Computed values

monoclinic Cu3Mg2TaO6 (C2/m) was studied in r²SCAN, where its theoretical density equals 6.07 g/cm³, its energy relative to the most stable decomposition products equals 23 meV per atom and its atomization energy per atom equals 5.45 eV/atom.